Simulation summary

When Y2Te3 (Fddd) is calculated with r2SCAN+rVV10, the G is 23 GPa and the Young's modulus E is 57 GPa.
When AgMo2O7 (P2_1) is calculated with r2SCAN+U, the net spin moment is 0.00 Bohr magnetons per atom.
When Re7CN2 (P-6m2) is calculated with PBEsol, the incompressibility is 424 GPa.
When BaRu(SO4)2 (P-3) is calculated with HSE06, the calculated direct gap Eg^dir is 4.08 eV and the mass density is 4.40 g/cm³.
We ran r2SCAN on Ni2TiSb (Fm-3m) and found that its net spin moment is 0.00 Bohr magnetons per atom.
We ran r2SCAN on LiSiB6 (Cmce) and found that its mass density is 2.36 g/cm³ and its atomization energy per atom is 5.63 eV per atom.
When Cu5Sc3In2O10 (C222_1) is calculated with r2SCAN, the formation energy is -2.07 eV per atom.
We ran r2SCAN on KB4CN3 (P-6m2) and found that its volume per atom is 14.3 Å³/atom.
When SrYPd6 (P4/mmm) is calculated with r2SCAN, the net spin moment is 0.00 Bohr magnetons per atom.
When a (010) slab of Ti3C2N (Immm) (sites: 1) is calculated with RPA, on RPBE's structures, the hydrogen adsorption energy in the random phase approximation is -1.00 eV, the chlorine adsorption energy in the random phase approximation is -2.58 eV and the RPA adsorption energy difference ΔE_H* − ΔE_Cl* is 1.57 eV.
When Ta2Te2O11 (C2/c) is calculated with r2SCANh, the calculated direct gap Eg^dir is 2.94 eV, the mass density is 7.54 g/cm³ and the signed distance to the hull of all other phases (positive above) is 4 meV/atom.
We ran LDA on a (0001) slab of Hf2Cd2N (P-3m1) and found that its WF is 4.65 eV.